DFT results

tetragonal Cs1 F3 Li1 Na1 (I4mm) was studied in AM05 (remark: doubtful: the cell and its end members may not have kept one structure), where its ΔH_mix relative to CsNa2F3 (Immm) and CsLi2F3 (Immm) equals 13.06 meV per atom.